Y3VO6 in Cmc21 was studied in DFT (r2SCAN) (remark: the magnetic order is undecided), where its largest local moment equals 1.42 Bohr magnetons, its magnetization equals 0.17 T and its E(lowest non-FM order) − E(FM) equals 0.0 meV per magnetic atom.
Within hybrid DFT (HSE06), Ca₂La₂MgTi₃O₁₂ in P1, triclinic is found to have a computed energy band gap of 4.0 eV.
Within hybrid DFT (HSE06), Zn₂Ge₂As₃P in C2, monoclinic is found to have a computed smallest direct gap of 1.35 eV.
tetragonal copper chromite in I4₁/amd, tetragonal (gap: HSE06, wavelength: 589, thickness: 30) was studied in r2SCAN+U with independent particles and HSE06's gap, at long wavelengths, where its n(0) (IPA) equals 2.37 and its IPA birefringence Δn(0) in the static limit equals 0.039.